Computed values

CsYbS2 (P63/mmc) was studied in r²SCAN+rVV10, where its magnetic moment equals 0.00 Bohr magnetons per atom. Within DFT (r2SCAN), HfTaCo2H6 (Amm2, No. 38) is found to have a magnetic moment of 0.00 Bohr magnetons per atom. Within DFT (r2SCAN), YFe6Sn6 (Immm) is found to have a magnetic moment of 0.00 Bohr magnetons per atom. Cu3CrSe4 (I-42m, No. 121) was studied in DFT (r2SCAN), where its magnetic moment equals 0.13 Bohr magnetons per atom. CsPdTc2O8 (C2/m, No. 12) was studied in DFT (r2SCAN), where its magnetic moment equals 0.08 Bohr magnetons per atom. Rb4Np3PuO12 (C2/m) was studied in r²SCAN+U, where its magnetic moment equals 0.00 Bohr magnetons per atom. MgMn3Pd12 (P4/mmm) was studied in DFT (r2SCAN), where its magnetic moment equals 0.00 Bohr magnetons per atom. Within DFT (r2SCAN), NpBe13 (Fm-3c, No. 226) is found to have a magnetic moment of 0.00 Bohr magnetons per atom. RhS2O6F2 (P-1, No. 2) was studied in r²SCAN+rVV10, where its magnetic moment equals 0.00 Bohr magnetons per atom. Ta2WSe2S4 (P3m1, No. 156) was studied in r²SCAN+rVV10, where its magnetic moment equals 0.14 Bohr magnetons per atom. Within r²SCAN+U+rVV10, CrBr2·2H2O (C2/m) is found to have a magnetic moment of 0.44 Bohr magnetons per atom. Sc2Ni (Fd-3m) was studied in DFT (r2SCAN), where its magnetic moment equals 0.00 Bohr magnetons per atom. Within DFT (r2SCAN), Ni5Pt2Cu (I4/mmm, No. 139) is found to have a magnetic moment of 0.53 Bohr magnetons per atom. AgScCr2O7 (C2, No. 5) was studied in r²SCAN+U, where its magnetic moment equals 0.18 Bohr magnetons per atom. CsCuMn2Cl8 (P-3, No. 147) was studied in r²SCAN+U+rVV10, where its magnetic moment equals 0.67 Bohr magnetons per atom. Pb2IrF8 (C2/m, No. 12) was studied in DFT (r2SCAN), where its magnetic moment equals 0.09 Bohr magnetons per atom.